First-principles data

We ran LDA on B₂NAs (space group P-4m2, no. 115) and found that its lowest optical phonon at the zone centre (negative if imaginary) is 312.5 cm⁻¹.